First-principles data

MnZnS2 (Cm) / DFT-PBE / theoretical largest energy gap near the Fermi level: 1.256 eV / theoretical E_gap (HOMO-LUMO): 1.256 eV
ScAlN₂ (#123), (110) slab, 8.7 Å film / DFT-PBE / E_vac − E_VBM: 3.67 eV